Task: estimate the r2SCAN+rVV10 result for orthorhombic PbBiO2(IO3) (space group Aem2, no. 39).
Answer: E_f -0.9 eV/atom